| compound | case | functional | remark | log10 of the equilibrium fractional coverage by the intact molecule, ignoring reactions (250 °C) |
|---|---|---|---|---|
| clean Cu(111) surface | methoxo(methyl)bis(methylcyclopentadienyl)hafnium adsorbed, 1.48 nm² surface unit cell, gas-phase pressure of 10 Pa | transition-state theory on optB88-vdW//r2SCAN+rVV10 | not checked against measurements | -4.2 |
| a-Al2O3 (7.2 OH/nm²) | Mo(C6H6)2 adsorbed on a full inhibitor layer of bis(dimethylamino)dimethylsilane (bound by SiMe2(NMe2)2 + H* → SiC4H12N* + C2H7N; 1.8 per nm²), less one molecule per cell,, 1.11 nm² surface unit cell, gas-phase pressure of 10 Pa | transition-state theory on optB88-vdW//r2SCAN+rVV10 | not checked against measurements; a structure isn't fully relaxed; one patch of a glass that a learned potential made; the slab has a lower form; with estimated vibrations | -1.5 |
| clean Ru(0001) surface | phenylphosphonic acid adsorbed, 1.01 nm² surface unit cell, gas-phase pressure of 10 Pa | transition-state theory on optB88-vdW//r2SCAN+rVV10 | not checked against measurements | 0.0 |
| a-SiO2 (4.1 OH/nm²) | bis(ethylcyclopentadienyl)ruthenium adsorbed on a full inhibitor layer of tris(dimethylamino)(methyl)silane (bound by SiMe(NMe2)3 + H* → SiC5H15N2* + C2H7N; 1.4 per nm²), 1.45 nm² surface unit cell, gas-phase pressure of 10 Pa | transition-state theory on optB88-vdW//r2SCAN+rVV10 | not checked against measurements; one patch of a glass that a learned potential made; the slab has a lower form; with estimated vibrations | -4.0 |
| amorphous HfO2 with 6.7 OH per nm² | bis(cyclopentadienyl)dimethylhafnium adsorbed on a full inhibitor layer of acetylacetone (enol) (bound by Hacac + OH* → C5H7O2* + H2O; 3.3 per nm²), 1.19 nm² cell, gas at 10 Pa | transition-state theory on r2SCAN+rVV10 | not checked against measurements; one patch of a glass that a learned potential made; with estimated vibrations | -8.6 |
| a-Si3N4 with an areal density of 4.3 per nm² for NH2 and 4.3 per nm² for NH | 1-octanethiol adsorbed, 2.33 nm² surface unit cell, gas-phase pressure of 10 Pa | transition-state theory on optB88-vdW//r2SCAN+rVV10 | not checked against measurements; one patch of a glass that a learned potential made; the slab has a lower form | -4.1 |
| clean W(110) surface | (cyclopentadienyl)tris(dimethylamido)hafnium adsorbed on a full inhibitor layer of butylamine (bound by BuNH2 → C4H10N* + ½ H2; 6.1 per nm²), 1.48 nm² surface unit cell, gas-phase pressure of 10 Pa | transition-state theory on optB88-vdW//r2SCAN+rVV10 | not checked against measurements; with estimated vibrations | -8.4 |
| clean Mo(110) surface | bis(cyclopentadienyl)dihydridomolybdenum adsorbed on a full inhibitor layer of aniline (bound by aniline → C6H6N* + ½ H2; 2.6 per nm²), less one molecule per cell,, 1.54 nm² surface unit cell, gas-phase pressure of 10 Pa | transition-state theory on optB88-vdW//r2SCAN+rVV10 | not checked against measurements; with estimated vibrations | 0.0 |
| bare (100) face of TiN | (2,4-dimethylpentadienyl)(ethylcyclopentadienyl)ruthenium adsorbed on a full inhibitor layer of 3-hexyne (bound by hexyne → C6H9* + ½ H2; 2.8 per nm²), 1.78 nm² surface unit cell, gas-phase pressure of 10 Pa | transition-state theory on optB88-vdW//r2SCAN+rVV10 | not checked against measurements; with estimated vibrations | -5.8 |